Calculated properties

According to r2SCAN, I migration by the interstitial mechanism in Ti2N (P42/mnm) (at the highest saddle for diffusion along [001], I next to 6 Ti and 6 N) has a d_min(I-Ti) of 2.41 angstrom, a d_min(I-N) of 2.70 angstrom, a shortest distance from I to any Ti site of the undistorted host lattice of 1.78 angstrom and an I jump distance of 1.51 angstrom.